Computed values

* O₂SnZn (No. 156), at a pressure of 12 GPa: PBEsol volume per atom 13.0 Å³ per atom